DFT results

SiOCH, modeled as methylated amorphous SiO₂ with 2.8 Si-CH₃ and 1.4 OH per nm², bis(cyclopentadienyl)ruthenium adsorbed on a full inhibitor layer of (dimethylamino)trimethylsilane (bound by SiMe3(NMe2) + H* → SiC3H9* + C2H7N; 0.7 per nm²), 1.45 nm² cell by HSE06-D3(BJ)//r2SCAN+rVV10 (remark: not checked against measurements; one patch of a glass that a learned potential made; the slab may have a lower form) → molecular ΔE_ads (negative for binding) -0.71 eV